First-principles data

Task: estimate the r2SCAN result for InBa₂O₄ (I4/mmm, tetragonal).
Answer: spectral position of the reflectivity minimum 430 nm and dip reflectivity R_dip 4 %

Q: What does r²SCAN+rVV10 give for VSnTe₄ (C2/m, monoclinic)?
A: The plasma frequency is 2.18 eV, the root mean square (RMS) electron velocity on the Fermi surface is 3.46 ×10⁵ m/s, the ρ_0 × λ is 38.4 ×10⁻¹⁶ Ω m², the lowest Drude plasma frequency is 1.31 eV, the plasma frequency along the direction where it is highest is 3.06 eV and the resistivity–mean free path product along the best axis is 21.0 ×10⁻¹⁶ Ω m².

Task: estimate the r2SCAN result for TiZr (Pmma, orthorhombic).
Answer: free-carrier plasma energy without interband screening 3.81 eV, lowest bare plasma energy over all polarisations 3.75 eV, position of the lowest plasmon resonance 9.47 eV, Q_LSP (−ε′/ε″) at 633 nm 0.00, solar absorptance of an opaque sample 38 % and VLT (10 nm film) 15 %

Task: estimate the r2SCAN result for Pt₄PdTi (Cmmm, orthorhombic).
Answer: volume-normalized absorption cross section of a small nanosphere in water (400–700 nm) 8.9 μm²/μm³ and volume-normalized absorption cross section of a small nanosphere in water (700–1350 nm) 3.5 μm²/μm³

Q: What does r²SCAN+U give for NbPuBa₂O₆ (C2/m, monoclinic)?
A: The net magnetization is 0.0 Bohr magnetons per atom.

Q: What does r2SCAN give for Rh₅CoMo₂ (Amm2, orthorhombic)?
A: The bulk modulus is 278 GPa.

Task: estimate the r2SCAN result for Pt₂ScSi₂ (C2/m, monoclinic).
Answer: average QTAIM charge of Sc 1.69 e, average QTAIM charge of Pt -1.53 e and average QTAIM charge of Si 0.68 e

Task: estimate the r2SCAN result for SnPd₃Ca₃ (Cmcm, orthorhombic).
Answer: V_zz(Sn) 5.74 ×10²¹ V/m² and asymmetry parameter η of the Sn EFG tensor 0.13

Task: estimate the HSE06 result for GeSi₂As₄ (I4̄2m, tetragonal).
Answer: theoretical direct gap E_g^dir 0.99 eV and theoretical electronic band gap E_g with SOC included 0.47 eV

Task: estimate the r2SCAN result for Co3Ga16 (Ccce).
Answer: Bader volume averaged over Co sites 13.2 Å³ and Bader volume averaged over Ga sites 16.0 Å³

Q: What does r²SCAN+rVV10 give for K2AgPu2S6 (C2/m)?
A: The J_s is 0.27 T.

Task: estimate the r2SCAN result for Al₂Y₆N (Fm3̄m, cubic).
Answer: V_zz(Y) -9.35 ×10²¹ V/m², asymmetry parameter η of the Y EFG tensor 0.00, V_zz(Al) 0.00 ×10²¹ V/m² and V_zz(N) 0.00 ×10²¹ V/m²

Task: estimate the r2SCAN result for NbFe5 (F-43m).
Answer: 11 component of the elastic stiffness tensor in Voigt notation 283 GPa, 12 component of the elastic stiffness tensor in Voigt notation 115 GPa and 44 component of the elastic stiffness tensor in Voigt notation 111 GPa

Task: estimate the r²SCAN+rVV10 result for C10H12S4 (P-1).
Answer: m_e* 2.20 m_e

Q: What does r²SCAN+rVV10 give for C₅H₇Cl₃N₂O (P2₁/c, monoclinic)?
A: The average QTAIM charge of C is 0.40 e, the average QTAIM charge of H is 0.43 e, the average QTAIM charge of O is -1.23 e, the average QTAIM charge of N is -1.34 e and the average QTAIM charge of Cl is -0.38 e.

Q: What does r2SCAN give for L21 InAu₂U?
A: The net magnetization is 0.0 Bohr magnetons per atom.

Task: estimate the r2SCAN result for Ir₉RuW₂ (P4/mmm, tetragonal).
Answer: bulk modulus 353 GPa

Q: What does r²SCAN+U give for CrMgBO₄ (Pnma, orthorhombic)?
A: The B–O nearest-neighbor distance is 1.45 angstrom, the Cr–O nearest-neighbor distance is 1.95 angstrom and the Mg–O nearest-neighbor distance is 2.02 angstrom.

Task: estimate the r2SCAN result for HfTaSn (I4/mmm).
Answer: 450 nm reflectance 49 %, 550 nm reflectance 49 %, 633 nm reflectance 52 % and 650 nm reflectance 52 %

Q: What does r2SCAN give for Au₅NbZr₆ (Cmmm, orthorhombic)?
A: The CIELAB lightness L* is 78, the CIELAB a* is 2, the CIELAB b* is 7 and the CIE 1976 a,b chroma is 7.

Task: estimate the r2SCAN result for In₆SrBa (P6̄m2, hexagonal).
Answer: volume-normalized absorption cross section of a small nanosphere in water (400–700 nm) 16 μm²/μm³ and volume-normalized absorption cross section of a small nanosphere in water (700–1350 nm) 4.1 μm²/μm³

Task: estimate the r2SCAN result for Mo₂HoSbO₉ (C2/c, monoclinic).
Answer: E(VB) − E(VB−1) 0.00 eV

Q: What does r2SCAN give for κ-phase CoW₄Hf₉?
A: The atomic volume is 20 Å^3/atom.

Q: What does r²SCAN+U shifted to the HSE06 gap give for MoVF₆ (R3̄, rhombohedral)?
A: The zero-frequency electronic refractive index is 1.64, the high-frequency relative permittivity is 2.67, the real refractive index (589 nm) is 1.68, the static electronic birefringence is 0.013, the refractive-index anisotropy at 589 nm is 0.017 and the constringence is 9.9.

Task: estimate the r2SCAN result for ZnAu₂Y₃ (P4/mmm, tetragonal).
Answer: width of the photon-energy range with hyperbolic dispersion 0.00 eV and mean interband ε″ (800–2500 nm) 37

Q: What does HSE06 give for Na3NpCl6 (R-3)?
A: The theoretical energy gap is 3.9 eV.

Task: estimate the r²SCAN + SOC result for Ru₂MnV (Fm3̄m, cubic).
Answer: orbital moment μ_L of V for spins parallel to the a axis -0.007 μB and orbital moment μ_L of Mn for spins parallel to the a axis 0.020 μB

Q: What does r²SCAN+rVV10 give for PtTe₂ (P6₃mc, hexagonal)?
A: The CIELAB lightness L* is 77, the CIELAB a* is 2, the CIELAB b* is -5 and the CIE 1976 a,b chroma is 5.

Q: What does r2SCAN give for K₆Si₂O₇ (P2₁/c, monoclinic)?
A: The m_e* is 0.50 m_e.

Task: estimate the r2SCAN result for ZnAg₃Pd₄ (I4/mmm, tetragonal).
Answer: interband ε_2 at 0.5 eV 26, interband ε_2 at 0.75 eV 17, interband ε_2 at 1 eV 25, interband ε_2 at 1.25 eV 28, interband ε_2 at 1.5 eV 25 and interband ε_2 at 2 eV 18

Q: What does r²SCAN+rVV10 give for C₁₀H₉NO₄ (P1̄, triclinic)?
A: The nitrogen 2p occupation number per atom is 1.9 and the DOS-weighted average of E − E_VBM over occupied N 2p states is -7.72 eV.

Task: estimate the r2SCAN result for La3Ga11 (Immm).
Answer: atomic volume 21 Å^3/atom